DFT results

compound & space group & system & method & result \\
\hline
Sc3In2Ga3BAl3N12 & P3 & - & DFT-PBEsol & hole effective mass (harmonic mean over directions) 0.767 m₀; arithmetic mean of the Voigt and Reuss shear moduli 71.38 GPa; VRH Young's modulus 188.4 GPa; maximum zone-centre phonon frequency ω_max of the modelled cell 777.0 cm^-1; mixing energy relative to Sc3Ga5BAl3N12 and Sc3In5BAl3N12 in the P31m structure -14.75 meV per atom; polycrystalline Poisson's ratio ν (Hill average) 0.320 \\
KF & - & (110) film, about 11 Å thick, with Na for the outermost K & DFT-HSE06 & calculated bandgap energy 6.49 eV \\
Ba4Si5Ge3 & C2, monoclinic & - & PET-OMat-S (machine-learned potential) & arithmetic mean of the Voigt and Reuss shear moduli 25.08 GPa; VRH Young's modulus 62.35 GPa; maximum zone-centre phonon frequency ω_max of the modelled cell 373.3 cm^-1; mixing energy relative to BaGe2 and BaSi2 in the I41/amd structure 13.89 meV per atom \\
PdNi & P-3m1, trigonal & - & MEAM (force field) & wavenumber of the lowest-lying optical phonon at the Brillouin zone centre (negative if imaginary) 67.49 cm^-1 \\